With r2SCAN + SOC + Boltzmann transport with a constant mean free path, we obtain for L12 VRh₃ (r2SCAN structure) (remark: not checked against measurements) a three-axis-averaged transverse orbital Δρ/ρ(0) at Bℓ = 100 T nm (ℓ the mean free path) of 0.44 %, a three-axis-averaged transverse orbital Δρ/ρ(0) at Bℓ = 1000 T nm (ℓ the mean free path) of 23 %, an orbital magnetoresistance with field parallel to current (average of three axes, B times mean free path = 100 T nm) of 0.059 % and an orbital magnetoresistance with field parallel to current (average of three axes, B times mean free path = 1000 T nm) of 1.6 %. With LAK on r2SCAN geometries, we obtain for a Zn atom (neighbours O at 1.86, 1.88 and 1.98 Å; nearest metal Zn at 2.89 Å; 2.18 Å from the defect) at an O vacancy (charge +1; the missing O was bonded to 2 In, 1 Ga and 1 Zn; nearest metals Zn at 2.2 Å, In at 2.2 Å, In at 2.4 Å, Ga at 2.8 Å and Zn at 3.2 Å) in InGaZnO₄ in the amorphous phase (remark: a learned potential made the glass; it may ionize in a larger cell; this form is never the stable one in HSE06) a site-projected s spin magnetisation (PAW sphere) of 0.007 electrons, a l = 1 projected spin population in the atom's PAW augmentation sphere of 0.011 electrons and a d-orbital spin population in the atom's PAW sphere of 0.010 electrons. Calculations on LiTaO3 (R3c) (LiNbO3-type structure, in shear on (01-12) along [01-1-1], other stresses relaxed) with r2SCAN yield an elastic strain energy per atom at a shear strain of 1.4% of 0.5 meV per atom, an elastic strain energy per atom at a shear strain of 3.5% of 3.3 meV per atom, an elastic strain energy per atom at a shear strain of 7% of 13.2 meV per atom, an elastic strain energy per atom at a shear strain of 10.5% of 29.4 meV per atom, an elastic strain energy per atom at a shear strain of 12.2% of 39.7 meV per atom and an elastic strain energy per atom at a shear strain of 14% of 51.2 meV per atom. Calculations on Te on O's site in β-Ga2O3 (C2/m) (on the O site with 3 Ga neighbours at a mean 1.91 Å, net spin 0 μB at charge +6 and 1 μB at charge +5, in a metastable form at charge +6) with HSE06 + one-dimensional multiphonon theory (remark: it has rearranged away from the named sites; the same atoms are lower as another defect; one charge is never the lowest (negative U); an unsure charge correction; from an extrapolated curve; other routes probably dominate; such values missed their lab check badly, and real capture can be far faster) yield a direct MPE electron capture cross section at 300 K (initial charge +6) of 6.6e-16 cm², a direct MPE electron capture cross section at 150 K (initial charge +6) of 5.1e-16 cm², a direct MPE electron capture cross section at 450 K (initial charge +6) of 1.3e-15 cm², a nonradiative electron capture coefficient at 300 K, direct multiphonon emission, for a center initially in charge state +6 of 1.5e-08 cm³/s and an apparent activation energy for thermally activated electron capture, from σn(T) near 300 K, capture at charge +6 of 0.03 eV. Calculations on an isolated pair of neutral Ar and Cs atoms (lowest electronic state found, spin-unrestricted) with scalar-relativistic r2SCAN yield a ⟨S²⟩ at 1.2 Å of 3.76, a ⟨S²⟩ at 1.3 Å of 0.77, a ⟨S²⟩ at 1.4 Å of 0.83, a ⟨S²⟩ at 1.5 Å of 0.75, a ⟨S²⟩ at 1.6 Å of 0.75 and a ⟨S²⟩ at 1.8 Å of 0.75. Calculations on an O atom (bonded to 4 In; 3.62 Å from the defect) at interstitial H (charge +1; as a hydroxyl; nearest metals In at 2.6 Å, In at 2.6 Å, In at 2.8 Å, In at 2.8 Å and In at 3.5 Å) in In₂O₃ in the amorphous phase with LAK on r2SCAN geometries (remark: such values missed their lab check; a learned potential made the glass) yield a C_Q (e²qQ/h) of ¹⁷O of 2.11 MHz. With PBEsol, we obtain for off-center substitutional O at the Rh site in rhodium silicide (RhSi) (P2₁3) (remark: not checked against measurements) a relative formation energy of O (most stable site = 0) under extreme Rh-rich conditions, at which a native defect forms at no energy cost of 1.39 eV, a relative formation energy of O (most stable site = 0) under extreme Si-rich conditions, at which a native defect forms at no energy cost of 0.00 eV and a ΔEf relative to the most stable O site (midpoint chemical potentials) of 0.00 eV. With harmonic transition-state theory on RPBE//rev-vdW-DF2, we obtain for the reaction H2* → 2 H* on Rh(211) (remark: it probably has a faster way to split) a log10(k1/s⁻¹), forward step, T = 200 °C of 13.0, a log10(k1/s⁻¹), forward step, T = 300 °C of 13.1, a log10(k1/s⁻¹), forward step, T = 400 °C of 13.1, a log10 of the reverse rate constant in s⁻¹ at 300 °C, per site at unit coverages of 9.3 and a log10 of the reactive sticking coefficient at 300 °C of 0.0.